First-principles data

At the LAK level, Pb incorporated on the Al sublattice (PbAl) in Pt₃Al (space group I4/mcm) (1/8 substitution) shows a D(E) averaged from about 0.4 eV below to about 0.4 eV above EF of 0.503 states/eV per atom.
At the r2SCAN level, vanadium incorporated on the W sublattice (site 3 of 3) in W₅Mo (space group P4/mmm) (1/20 substitution) shows an a of 3.159 Å, a unit-cell parameter c of 9.472 Å, an average distance from the dopant site to its 8 nearest neighbors of 2.721 Å and a ΔV/V (per-atom volumes) of -0.674 %.
At the HSE12 level, a (10-10)-oriented surface of BaLa₂Se₃ (space group P-3m1) (slab thickness = 3.8 Å) shows a D(E) averaged from about 0.2 eV below to about 0.2 eV above EF of 0.687 states/eV per atom.
At the BEEF-vdW level, a (110) film of V2Mo (about 11 Å thick) shows a D(E) averaged from about 0.2 eV below to about 0.2 eV above EF of 1.073 states/eV per atom.
According to LDA, the (010) surface of CaSn2Se3 (space group C2/m) (12.7 Å film) has an electron affinity (EA) of 4.68 eV.
At the MVS level, Nb₃Mo₂CrC₅N (space group Cm) (remark: not the ground state) shows a theoretical VBM–CBM gap of 0.00 eV.
According to r2SCAN, Cd3Zn3S2Te2Se2 (space group Pm) has an average electron effective mass of 0.12 mₑ.
According to PBEsol, Ga₃B₅N₄As₄ (space group Cm) (remark: doubtful) has a D(E) averaged from about 0.4 eV below to about 0.4 eV above EF of 0.118 states/eV per atom.
According to HSEsol, NbPdCu₄ (space group F-43m) has a D(E) averaged from about 0.4 eV below to about 0.4 eV above EF of 0.400 states/eV per atom.
At the r2SCAN level, Ag incorporated on the Zr sublattice (AgZr) in ZrTiSe₄ (space group P2/m) (1/4 substitution) shows a D(E) averaged from about 0.4 eV below to about 0.4 eV above EF of 0.292 states/eV per atom.
At the r2SCAN level, a neutral Ni vacancy (VNi) (site 1 of 4) in TaNi₉Sb₂ (space group P4/mmm) (48 atoms per supercell) shows an average outward displacement of the defect's nearest neighbors of -0.018 Å and a max. displacement of host atoms of 0.064 Å.
According to r2SCAN, a neutral In vacancy (VIn) in InGa₃S₄ (space group R3m) (32 atoms per supercell) has a largest atomic spin magnetic moment of 0.276 μ_B.
At the r2SCAN level, Ge substituting for V in TaVO5 (space group Pnma) (1 in 4) shows an a of 11.89 Å, a cell parameter along the b axis of 5.547 Å, a unit-cell parameter c of 6.973 Å, an average distance from the dopant site to its 4 nearest neighbors of 1.729 Å and a ΔV/V (per-atom volumes) of -0.121 %.
According to r2SCAN, a neutral Zr vacancy (VZr) (site 2 of 4) in HfZr₅N₃ (space group Cmmm) (36 atoms per supercell) has an average outward displacement of the defect's nearest neighbors of 0.045 Å and a max. displacement of host atoms of 0.101 Å.
According to PET-OMat-S (machine-learned potential), BaYCo₄P₄ (space group P4/mmm) has a minimum optical phonon frequency ω_min at the Γ point (imaginary modes negative) of 82.81 cm^-1.
At the LDA level, Bi4Te3SeS2 (space group Cm) (remark: doubtful: the gap is so narrow that the bands may be inverted) shows an average electron effective mass of 0.10 mₑ.
At the LDA level, Bi incorporated on the Sc sublattice (BiSc) in Sc₂Zr₃N₄ (space group P-3m1) (1/8 substitution) (remark: doubtful: it includes the strain energy of another functional's geometry) shows a ΔE_sub of 7.74 eV.
At the optB88-vdW level, As incorporated on the Se sublattice (AsSe) (site 1 of 3) in Hg₄Zn₂Se₃Te₃ (space group Pm) (1/6 substitution) (remark: doubtful: it includes the strain energy of another functional's geometry) shows a ΔE_sub of 1.04 eV.
According to r2SCAN, a neutral Si-on-Ga antisite (Si_Ga) in V₅Ga₂Si (space group Fmmm) (32 atoms per supercell) has an average outward displacement of the defect's nearest neighbors of -0.046 Å and a max. displacement of host atoms of 0.082 Å.
At the r²SCAN+rVV10 level, a neutral F vacancy (VF) (site 1 of 2) in Li₂PtF₆ (space group P4₂/mnm) (vs. pure elements, 36 atoms/cell) (remark: doubtful: it includes the strain energy of another functional's geometry) shows a formation energy E_f of 3.58 eV.
At the HSE06 level, Sb incorporated on the Ge sublattice (SbGe) in BaNiGe (space group Pnma) (1/8 substitution) shows a ΔE_sub of -0.79 eV.
At the LAK level, a neutral As vacancy (site 3 of 3) in Al4PAs3 (space group Pm) (32-atom cell, from the pure elements) (remark: doubtful: it includes the strain energy of another functional's geometry) shows a formation energy E_f of 4.47 eV.
At the LDA level, the (001) surface of CrAl2 (space group I41/amd) (11.5 Å film) shows a net magnetic moment μ of 0.92 μB per atom.
At the r2SCAN level, the (11-20) surface of La2Ni3Ge (space group P-6m2) (6.1 Å film) shows a vacuum work function of 3.39 eV.
At the N12 level, As incorporated on the Te sublattice (AsTe) (site 4 of 4) in Cd₅HgS₂Te₄ (space group P3m1) (1/12 substitution) (remark: doubtful) shows a total spin magnetic moment of the cell of 0.218 μ_B and a largest atomic spin magnetic moment of 0.022 μ_B.
According to HSE06, a neutral S vacancy in Rb4SSe (space group P4/mmm) (48-atom cell) has an average outward displacement of the defect's nearest neighbors of 0.184 Å and a max. displacement of host atoms of 0.184 Å.
According to BLYP, a neutral Al vacancy (VAl) (4-fold site) in Ba₂MgAl₃Ge₄ (space group P-4m2) (30 atoms per supercell) has a D(E) averaged from about 0.4 eV below to about 0.4 eV above EF of 0.192 states/eV per atom.
At the optB88-vdW level, a neutral Rh vacancy (VRh) (14-fold site) in MgMn₂Rh₃ (space group P4/mmm) (24 atoms per supercell) shows a D(E) averaged from about 0.4 eV below to about 0.4 eV above EF of 0.942 states/eV per atom, a spin polarization near EF of 45.95 %, a total spin magnetic moment of the cell of 31.75 μ_B and a largest atomic spin magnetic moment of 3.456 μ_B.
At the mBEEF level, Pb incorporated on the Ga sublattice (PbGa) in Ca₃Ga₂P₄ (space group C2/c) (25% Pb doping) shows a theoretical largest eigenvalue gap in the neighborhood of the Fermi level of 0.561 eV and a theoretical energy separation between the highest filled and lowest empty states of 0.000 eV.
At the BLYP level, a (10-11)-oriented surface of Sr₂P (space group R-3m) (slab thickness = 11.2 Å) shows a vacuum work function of 2.09 eV.
At the PBEsol level, Co3NiSiGe (space group Pmn21) shows an a of 3.696 Å, a cell parameter along the b axis of 4.941 Å, a unit-cell parameter c of 7.092 Å, a ρ_calc of 8.622 g/cm³, a nearest-neighbor distance averaged over all atoms of 2.313 Å and a smallest interatomic separation of 2.294 Å.
According to r2SCAN, a (10-11)-oriented surface of V₂S₃ (space group R-3c) (slab thickness = 4.6 Å) (remark: doubtful) has a VBM depth below vacuum of 5.26 eV.